NiCu [I41/amd], +2.25% biaxial strain in the (001) plane by PBE → a-axis length 3.655 Å, unit-cell parameter c 6.854 Å, volumetric mass density 8.866 g/cm^3, average nearest-neighbor distance ⟨dNN⟩ 2.505 Å, minimum first-shell coordination distance d_min of Ni 2.505 Å, maximum first-shell bond length around nickel 2.585 Å
As6 Ga1 In5 [P-4m2] by r2SCAN → a-axis length 4.265 Å, unit-cell parameter c 18.13 Å, volumetric mass density 5.503 g/cm^3, average nearest-neighbor distance ⟨dNN⟩ 2.604 Å, minimum first-shell coordination distance d_min of In 2.634 Å, maximum first-shell bond length around indium 2.639 Å
Cu1 Sn4 [Ccce] by PBEsol → Debye temperature from elastic constants 178.2 K
defect chalcopyrite mercury thiogallate by PW91 (remark: doubtful: it includes the strain energy of another functional's geometry) → ΔHf -0.66 eV/atom